monoclinic HfO$_2$(001) slab confined between the (001) faces of two TaC electrodes, model's 23 Ta atoms bonded to five C and one O in the electrode in a stack by PBEsol on r2SCAN geometries (remark: atoms' shifts narrowly missed their lab check; one small model of the interface) => average initial-state shift of the tantalum 4f binding energy with respect to its mean value inside the electrode 0.06 eV, lowest initial-state Ta 4f chemical shift referenced to the mean peak position inside the electrode -0.06 eV, maximum initial-state ΔE$_B$(Ta 4f) relative to the mean E$_B$ inside the electrode 0.18 eV
TaN(001)/a-HfO$_2$/TaN(001) MIM structure, model's 9 Ta atoms bonded to six N and one Ta in the electrode in a stack by PBEsol on r2SCAN geometries (remark: atoms' shifts narrowly missed their lab check; one small model of the interface) => average initial-state shift of the tantalum 4f binding energy with respect to its mean value inside the electrode -0.21 eV, lowest initial-state Ta 4f chemical shift referenced to the mean peak position inside the electrode -0.38 eV, maximum initial-state ΔE$_B$(Ta 4f) relative to the mean E$_B$ inside the electrode -0.02 eV